{"formula": "Si: the Si(001) surface with 1 P and 1 H added, structure e2c523", "xc": "PBEsol", "energy from the start [eV]": -0.71}